the aluminum titanium oxide Al$_2$TiO$_5$ (space group C2/c) was studied in r²SCAN, of the electrons alone, at long wavelengths, where its birefringence equals 0.138 and its optical refractive index equals 2.074. As measured, Al2TiO5 (orthorhombic, Cmcm) has a refractive index of 1.98 (at 589 nm, least principal value). VReS4 (space group Pmma) was studied in r²SCAN+rVV10, where its ΔH$_f$ equals -0.92 eV per atom. Within r²SCANh, Mg$_2$Ga$_2$C$_5$N$_{10}$ (space group P-1) is found to have a net spin moment of 0.00 μ_B/atom. the MgBa$_4$Ge$_2$N$_6$(012) surface (space group Fddd) was studied in DFT-r2SCAN, where its γ$_{surf}$ equals 0.82 J/m^2. the tungsten rhenium carbide W$_2$ReC$_3$ (space group P-6m2) was studied in DFT-r2SCAN, where its net spin moment equals 0.00 μ_B/atom. the tin sulfide SnS$_2$ (space group R-3m) was studied in HSE06+D3, where its theoretical energy gap equals 1.82 eV. In the lab, SnS2 (berndtite, P-3m1) shows a band gap of 2.1 eV. KLiV2Si4O12 (space group C2/m) (temperature: 300) was studied in Boltzmann equation in r²SCAN+U, where its mean relative phonon linewidth at room temperature (r2SCAN+U) equals 1.7 % and its relative contribution of phonon coherences to the lattice thermal conductivity at room temperature (BTE, r2SCAN+U) equals 8.40 %. the zinc arsenide Zn$_3$As$_2$ (space group Pnn2) was studied in r²SCANh, where its theoretical energy gap equals 0.30 eV. In experiments on Zn3As2 (tetragonal), the band gap is 0.93 eV (300 K). In$_3$Li$_2$Si$_2$As (space group Imm2) was studied in DFT-r2SCAN, where its calculated density equals 4.53 g/cm3, its energy relative to competing phases equals 71 meV per atom and its cohesive energy equals 3.06 eV per atom. Within DFT-r2SCAN, SmPd4Ag5 (space group P4/mmm) is found to have a calculated density of 10.75 g/cm3, an energy relative to competing phases of 15 meV per atom and a DOS at the Fermi level of 0.26 per eV per atom. Within DFT-HSE06, CuSrBSe$_3$ (space group P2$_1$) is found to have a ΔH$_f$ of -0.87 eV per atom. Within r²SCAN, intrinsic part, bands filled at 300 K, ordered PaSb$_{0.5}$As$_{0.5}$ (space group R-3m) is found to have a r2SCAN spin Hall conductivity with spin polarization parallel to the spin current of 20 ħ/e S/cm and a σ$_{SH}$ (r2SCAN) of -382 ħ/e S/cm. the InGeF$_6$(01-15) surface (space group R-3) was studied in r²SCAN+rVV10 (remark: perhaps lowered by a distortion), where its γ$_{surf}$ equals 0.07 J/m^2. Within DFT-r2SCAN, ScTaBe7 (space group R-3m) is found to have an elastic shear modulus of 116 GPa and a modulus of elasticity of 268 GPa. Within r²SCAN+rVV10, CdCu$_2$GeTe$_3$S (space group Cm) is found to have an elastic shear modulus of 24 GPa and a modulus of elasticity of 63 GPa. the cerium titanium nitride CeTiN$_2$ (space group Pnma) (wavelength: 5000, thickness: 10) was studied in r²SCAN, for the best-conducting or the mean polarisation (remark: above a zero of ε1 at 0.32 eV that is too damped to count), where its energy ħω_pl of the lowest plasma resonance (highest-conductivity or mean polarisation) equals 13.66 eV.